Calculated properties

At the r2SCAN+U level, Ca2Ni3O8 (C2/m) shows a max. polar LO freq. of 725 cm-1.

At the r2SCAN with spin–orbit coupling level, electrons in the conduction band of Sr<sub>2</sub>PO<sub>3</sub>N (Pnma) shows a Seebeck coefficient α for a doping density of 1e+18/cm³ at 900 K of -551 μV K⁻¹, a Seebeck coefficient α for a doping density of 1e+19/cm³ at 900 K of -354 μV K⁻¹, a Seebeck coefficient α for a doping density of 1e+20/cm³ at 900 K of -172 μV K⁻¹ and a Seebeck coefficient α for a doping density of 1e+21/cm³ at 900 K of -75 μV K⁻¹.

At the r2SCAN with spin–orbit coupling level, holes in Y<sub>2</sub>CrO<sub>6</sub> (C2/c) shows a Seebeck coefficient α for a doping density of 1e+18/cm³ at 600 K of 829 μV K⁻¹, a Seebeck coefficient α for a doping density of 1e+19/cm³ at 600 K of 630 μV K⁻¹, a Seebeck coefficient α for a doping density of 1e+20/cm³ at 600 K of 432 μV K⁻¹ and a Seebeck coefficient α for a doping density of 1e+21/cm³ at 600 K of 234 μV K⁻¹.

At the HSE06 with spin–orbit coupling level, electrons in the conduction band of strontium stannate (SrSnO<sub>3</sub>) (R-3c) shows a Seebeck coefficient α for a doping density of 1e+18/cm³ at 300 K of -349 μV K⁻¹, a Seebeck coefficient α for a doping density of 1e+19/cm³ at 300 K of -164 μV K⁻¹ and a Seebeck coefficient α for a doping density of 1e+20/cm³ at 300 K of -46 μV K⁻¹.